clean RuAl(110) surface, surface Ru atom (bonded to 6 Al and 4 Ru, and to O of the adsorbate; level with the adsorbate-free surface's top heavy atom) beside intact adsorbed MoOCl4, coverage 1.00 × 10¹⁴ cm⁻² by r2SCAN+rVV10 (remark: at best metastable, as a reacted form is lower) => shortest bond length Ru-Al 2.50 Å, longest bond length Ru-Al 2.64 Å, shortest bond length Ru-Ru 2.91 Å, longest bond length Ru-Ru 3.04 Å, bond length Ru-O (to the adsorbate) 2.41 Å